Simulation summary

MACE-MPA-0 (machine-learned potential) run on Au2PdTa3 (P4/mmm, no. 123) finished: elastic constant C44 = 107.4 GPa, Poisson's ratio (Hill average) = 0.352, longitudinal speed of sound in a polycrystal = 4.258 km/s, transverse speed of sound in a polycrystal = 2.034 km/s, elastic Debye temperature = 264.4 K